We ran r2SCAN on a (010)-oriented Pd₅B surface (space group P2₁/c) and found that its surface energy is 1.6 J m⁻².

We ran r2SCAN on a (011)-oriented BaIr₂In₅ surface (space group Immm) and found that its surface energy is 0.8 J m⁻².

We ran r2SCAN on a (110)-oriented Dy₂Ni₃Ga₅ surface (space group Ibam) and found that its surface energy is 1.6 J m⁻².

We ran r2SCAN on a (010)-oriented CuAuS surface (space group Cmme) (remark: perhaps lowered by a distortion) and found that its surface energy is 0.3 J m⁻².